First-principles data

Crystal	Space group	System	Theory	Remark	Result	experiment
BaPdCd	P63/mmc	-	PBEsol with the coupling to phonons	-	γ 3.60 mJ/(mol K²)	-
KTlCuCl3	Cmcm	-	HSE06	-	theoretical minimum direct band gap 3.16 eV	-
Be4ZnS5	I-4	temperature: 900, bands: hse06, carriers: holes, doping: 19	strained cells' levels (r²SCAN, without spin-orbit coupling)	-	deformation potential constant for holes 1.7 eV	-
Cu2BiLaS4	Pm	-	r2SCAN	-	electronic dielectric constant 9.63; frequency of the lowest-lying optical mode 45 1/cm; ω_max(Γ) with LO–TO splitting 325 1/cm; frequency ω for in-phase motion of copper and its periodic copies 106 1/cm	-
WCdBa2O6	C2/m	-	HSE06	-	mean atomic volume 14.6 Å³/atom	-
Sn3S2Br2	C2/m	-	an independent-particle absorption spectrum (r²SCAN+rVV10, shifted to HSE06's gap)	-	birefringence at a wavelength of 589 nm 0.525; index of refraction at 589 nm 3.55; theoretical energy of the absorption threshold above the fundamental gap 0.46 eV	-
Al2NiMg3Si3	P-62m	-	a learned potential, which relaxed it where DFT didn't	-	volume from machine-learning force field relaxation without DFT refinement 16.32 Å³/atom; MLIP formation energy of the MLIP-relaxed structure -0.063 eV atom⁻¹; ML-potential energy above competing phases at the potential's own optimised structure 215 meV/atom	-
BiHoPb2O6	R3	-	HSE06	4f levels left out	theoretical minimum direct band gap 3.06 eV	-
high-temperature cubic perchlorate of potash	-	gap: G0W0	the Bethe-Salpeter equation (on r²SCAN's bands)	-	E_b^BSE (lowest singlet exciton) 2.076 eV; splitting between the lowest singlet and the lowest bright exciton 1001 meV; energy difference ΔE between the first non-dark singlet state and the lowest singlet state 1001 meV; total oscillator strength f_tot of the first bright exciton 3.32 per nm³; oscillator strength f of the lowest-energy bright exciton, maximized over light polarization 3.3 per nm³; exciton singlet–triplet splitting 729.4 meV	-
GeBr5Cl	P1	-	r²SCAN+rVV10	-	density 3.61 g/cc; energy relative to competing phases 83 meV/atom; cohesive energy of the solid 2.29 eV atom⁻¹	-
Pb2CO3I2	P4/mbm	-	G0W0 from r²SCAN (with r²SCAN's spin-orbit coupling added)	-	theoretical smallest direct gap from G0W0 with spin-orbit coupling 2.84 eV; theoretical G0W0+SOC direct–fundamental gap difference 0.00 eV	-
SnCsI2Cl	Pnma	-	r²SCAN+rVV10	-	larger of the average electron and hole effective masses 1.49 m_0	-
Nb2BaNa2O7	I4/mmm	-	r2SCAN	-	mean atomic volume 13.6 Å³/atom	-
InNaRb2O3	Cmme	-	HSE06	-	theoretical bandgap energy 3.23 eV	-
ZrNaCsF6	F-43m	temperature: 300	Boltzmann equation in PET-MAD, on a structure that the potential relaxed and DFT didn't	-	MLIP-BTE ⟨κ_lat⟩ at 300 K 1.30 W m⁻¹ K⁻¹; largest eigenvalue of the κ_l tensor at 300 K (MLIP + BTE) 1.30 W m⁻¹ K⁻¹; LTC in the most thermally resistive direction at 300 K from the phonon Boltzmann equation with MLIP force constants 1.30 W m⁻¹ K⁻¹; κ_L anisotropy (max/min) at 300 K from the phonon BTE with an ML potential 1.00; average lattice thermal conductivity without isotope scattering at 300 K from the Boltzmann transport equation with a machine-learned interatomic potential 1.31 W m⁻¹ K⁻¹; average phonon broadening relative to mode frequency at 300 K from the BTE with a machine-learning force field 6.0 %	-
Th3P4-type La3S4	-	-	r2SCAN	-	density 5.39 g/cc; cohesive energy of the solid 5.84 eV atom⁻¹; density of states at the Fermi level 0.937 per eV per atom	density = 5.44 g/cm³ (x-ray), cohesive energy = 971.2 kcal/mol